First-principles data

According to HSE06 on r²SCAN+rVV10 geometries, HfO2 (Pbcn, SG 60) with beryllium at 3.12% of cation sites, charge neutrality being kept by oxygen vacancies at 1.56% of oxygen sites (clamped to the polar phase's (001) plane at 0% biaxial strain, in its own lowest orientation, one quasi-random Hf31BeO63 cell) (remark: not checked against measurements) has an offset of the highest occupied level from that of the polar Pca2_1 film, aligned at the anions of -0.22 eV and a ΔE_CBM vs polar Pca21 film (anion alignment) of 0.12 eV.
At the HSE06 on r²SCAN+rVV10 geometries level, ZrO2 in the centrosymmetric, antipolar orthorhombic Pbca structure (clamped to the polar phase's (101) plane at -2% biaxial strain, in its own lowest orientation) (remark: not checked against measurements) shows an offset of the highest occupied level from that of the polar Pca2_1 film, aligned at the anions of -0.09 eV and a ΔE_CBM vs polar Pca21 film (anion alignment) of -0.10 eV.